First-principles data

Calculations on ZrNb2ReS8 (P3m1) with LDA (remark: doubtful: it includes the strain energy of another functional's geometry) yield a formation energy of -1.3 eV per atom.
With r²SCAN, we obtain for orthorhombic PbZn<sub>4</sub>S<sub>3</sub>Se<sub>2</sub> (No. 44) a formation energy of -0.8 eV per atom.
With SevenNet-l3i5 (machine-learned potential), we obtain for Ni2Ag2In5Bi (P3m1) a formation energy of 0.0 eV per atom.
With HSE06, we obtain for rhombohedral ordered Mg<sub>0.6</sub>Cd<sub>0.4</sub>S (No. 160) (remark: doubtful: it includes the strain energy of another functional's geometry) a formation energy of -1.1 eV per atom.
With r2SCAN-L, we obtain for tetragonal IrCo<sub>8</sub> (No. 139) (remark: doubtful: it includes the strain energy of another functional's geometry) a formation energy of 0.0 eV per atom.
With PET-OMAD-S (machine-learned potential), we obtain for tetragonal La<sub>2</sub>Li<sub>3</sub>AlSn<sub>4</sub> (No. 115) a formation energy of -0.6 eV per atom.
With SevenNet-0 (machine-learned potential), we obtain for monoclinic TaO<sub>2</sub> (No. 14) a formation energy of -2.6 eV per atom.
Calculations on C5OsSe5 (C2/c) with r2SCAN+rVV10 yield a formation energy of 1.0 eV per atom.
Calculations on cubic ZrRuFeSn (No. 216) with r²SCAN yield a formation energy of -0.3 eV per atom.
Calculations on Am4AsP3 (Pm-3m) with PBEsol yield a formation energy of -1.2 eV per atom.
Calculations on monoclinic PS<sub>3</sub>F (No. 7) with rev-vdW-DF2 yield a formation energy of -0.7 eV per atom.
With MACE-MPA-0 (machine-learned potential), we obtain for tetragonal Cu<sub>2</sub>FeGaSe<sub>4</sub> (No. 121) a formation energy of -0.3 eV per atom.
Calculations on monoclinic C<sub>7</sub>H<sub>4</sub>F<sub>2</sub>Se (No. 11) with PBEsol+D3(BJ) (remark: doubtful: it includes the strain energy of another functional's geometry) yield a formation energy of -0.1 eV per atom.
With r2SCAN+D3(BJ), we obtain for monoclinic C<sub>7</sub>F<sub>5</sub>N (No. 7) a formation energy of -0.5 eV per atom.
Calculations on monoclinic SnGe<sub>5</sub>SeTe<sub>5</sub> (No. 6) with r²SCAN yield a formation energy of -0.1 eV per atom.
Calculations on monoclinic K<sub>2</sub>PbHfSe<sub>4</sub> (No. 10) with r²SCAN yield a formation energy of -1.3 eV per atom.
Calculations on triclinic Ti<sub>4</sub>CoNi<sub>3</sub> (No. 2) (P-1 configuration, 50% heteroatomic pairs) with PET-OMat-S (machine-learned potential) yield a formation energy of -0.4 eV per atom.
With rev-vdW-DF2, we obtain for orthorhombic Pd<sub>2</sub>Se<sub>3</sub> (No. 63) a formation energy of -0.3 eV per atom.
With PBEsol, we obtain for orthorhombic RuIr (No. 51) a formation energy of -0.1 eV per atom.
Calculations on triclinic C<sub>4</sub>H<sub>5</sub>N<sub>3</sub>S (No. 2) with LDA (remark: doubtful: it includes the strain energy of another functional's geometry) yield a formation energy of -0.1 eV per atom.
With PET-MAD-S 1.6+D3(BJ) (machine-learned potential), we obtain for monoclinic TeAsI (No. 12) a formation energy of -0.3 eV per atom.
Calculations on orthorhombic Sn<sub>2</sub>PbCdSe<sub>4</sub> (No. 65) with LDA (remark: doubtful: it includes the strain energy of another functional's geometry) yield a formation energy of -0.4 eV per atom.
With PET-OMat-S (machine-learned potential), we obtain for orthorhombic Cu<sub>2</sub>InAlSe<sub>4</sub> (No. 39) a formation energy of -0.5 eV per atom.
With r²SCAN, we obtain for CeCuPb (P63/mmc) (remark: doubtful: it relaxed to a cell whose proportions differ from the given one's by over 8%) a formation energy of -0.5 eV per atom.